DFT results

Pd₃Ni₅Ge₄ (Pm, No. 6) by SCAN+rVV10 -> DOS within ~0.4 eV of EF 0.483 states/eV per atom
Ge₃Si₂C (P3m1, No. 156) by GFN1-xTB (tight binding) -> DOS within ~0.4 eV of EF 0.195 states/eV per atom
TaW₂Mo (Fm3̄m, No. 225) by DFT-r2SCAN -> DOS within ~0.4 eV of EF 0.417 states/eV per atom
Pd₂AuIn (P4/mmm, No. 123) by rev-vdW-DF2 -> DOS within ~0.4 eV of EF 0.229 states/eV per atom
Zr₂Ti₃Ir (R3̄m, No. 166), Ta_Zr center, 1 in 8 by SG4 -> DOS within ~0.4 eV of EF 1.091 states/eV per atom
GaAlNAs (Cm) by OFR2 -> DOS within ~0.4 eV of EF 0.060 states/eV per atom
Ir4InSe8 (I-4m2), Rh substituting for Ir, 1 in 8 by DFT-PBEsol -> DOS within ~0.4 eV of EF 0.472 states/eV per atom
HfOsP (P31m, No. 157), neutral V_P center (next to 3 Hf and 6 Os), 27-atom cell by MS-B86bl -> DOS within ~0.4 eV of EF 0.369 states/eV per atom
Sn₂Si₅ (P1, No. 1) by DFT-PBEsol -> DOS within ~0.4 eV of EF 0.123 states/eV per atom
BaCu₂Al₃ (Cmcm, No. 63), Ni_Cu center, 1 in 8 by DFT-r2SCAN -> DOS within ~0.4 eV of EF 0.294 states/eV per atom
Ti₆V₆MnCu₂ (Fmmm, No. 69) by DFT-r2SCAN -> DOS within ~0.4 eV of EF 1.154 states/eV per atom, formation energy referenced to the I4/mmm phases of Ti₂V₂Mn and Ti₂V₂Cu 3.547 meV per atom
VO₂(R), Co_V center, 25% Co by PBEsol+SOC -> DOS within ~0.4 eV of EF 0.519 states/eV per atom, M_tot per cell 0.962 μB, largest atomic spin magnetic moment 0.420 μB, maximum absolute site-resolved orbital moment m_orb 0.009 μB
MnFeAl₂ (Cmcm, No. 63), neutral V_Fe center, 32-atom cell by DFT-PBEsol -> DOS within ~0.4 eV of EF 0.933 states/eV per atom, spin polarization around the Fermi energy -65.71 %, M_tot per cell 20.98 μB, largest atomic spin magnetic moment 2.221 μB
Ta₂NbMoS₈ (Pmm2, No. 25), Te_S center (next to 2 Mo and 1 Ta), 1 in 16 by TASK -> DOS within ~0.4 eV of EF 0.456 states/eV per atom
L12 MnNi₃ (Pm3̄m, No. 221), Pt_Ni center, 1 in 24 by DFT-PBEsol -> DOS within ~0.4 eV of EF 1.134 states/eV per atom, spin polarization around the Fermi energy 16.83 %, M_tot per cell 36.92 μB, largest atomic spin magnetic moment 3.075 μB
Hf₃Zr₂C₃N₂ (Cm, No. 8) by SCAN+rVV10 (remark: doubtful: the k-mesh, or the interpolation on it, may be too coarse) -> DOS within ~0.4 eV of EF 0.209 states/eV per atom
SrCoSi (P4/nmm, No. 129), neutral V_Co center, 24-atom cell by DFT (LDA) -> DOS within ~0.4 eV of EF 0.709 states/eV per atom
MgAuZn2 (I4/mmm) by DFT-HSE06 -> DOS within ~0.4 eV of EF 0.204 states/eV per atom
WAs₂ (C2/m, No. 12), Ge_As center (6-fold site), 1 in 24 by DFT-r2SCAN -> DOS within ~0.4 eV of EF 0.374 states/eV per atom
Sc₂CuAl (P4/mmm, No. 123), Zr_Sc center, 12.5% Zr by DFT-HSE06 -> DOS within ~0.4 eV of EF 0.500 states/eV per atom
Mg3Pd4Sb (R-3m), neutral Sb vacancy, 32-atom cell by r2SCAN-L -> DOS within ~0.4 eV of EF 0.383 states/eV per atom
Ti₅GeSi₂ (Ama2, No. 40), neutral Siᵢ center, 32-atom cell by optB88-vdW -> DOS within ~0.4 eV of EF 0.705 states/eV per atom
MgTi₃C (Pm3̄m, No. 221), Sn_Mg center, 1 in 8 by DFT-r2SCAN -> DOS within ~0.4 eV of EF 0.589 states/eV per atom
Sr₃CaSc₂Ag₈Ge₆ (Fmm2, No. 42) by HISS -> DOS within ~0.4 eV of EF 0.342 states/eV per atom
V₁₅Al (Pm3̄m, No. 221), neutral Vac_V center (site 3 of 4), 32-atom cell by DFT-r2SCAN -> DOS within ~0.4 eV of EF 1.328 states/eV per atom
Sc₇Ge₂Te₂ (Imm2, No. 44), neutral V_Te center (7-fold site), 33-atom cell by DFT-r2SCAN -> DOS within ~0.4 eV of EF 0.920 states/eV per atom
Ca₃Mg₃Pd₅AuGa₆ (P31m, No. 157), far pair by DFT-PBEsol -> DOS within ~0.4 eV of EF 0.394 states/eV per atom, pair interaction energy (negative = attractive) -0.011 eV
δ-AuSn (P63/mmc), Pb substituting for Au, 1 in 16 by DFT-r2SCAN -> DOS within ~0.4 eV of EF 0.359 states/eV per atom
Cu₆HfZr₂As₆ (P3̄1m, No. 162) by DFT-PBEsol -> DOS within ~0.4 eV of EF 0.211 states/eV per atom, formation energy referenced to the P3̄m1 phases of Cu₂HfAs₂ and Cu₂ZrAs₂ 0.247 meV per atom
MoAl₅ (R3̄c, No. 167), Mg_Mo center, 1 in 8 by DFT-r2SCAN -> DOS within ~0.4 eV of EF 0.290 states/eV per atom
Ni5AlAs (P4/mmm) by DFT-r2SCAN -> DOS within ~0.4 eV of EF 0.369 states/eV per atom
Pt₂S₂SeTe (Cm, No. 8), Cr_Pt center (next to 1 S, 2 Se and 3 Te), 1 in 12 by rVV10 -> DOS within ~0.4 eV of EF 0.235 states/eV per atom, spin polarization around the Fermi energy 6.64 %, M_tot per cell 2.894 μB, largest atomic spin magnetic moment 2.719 μB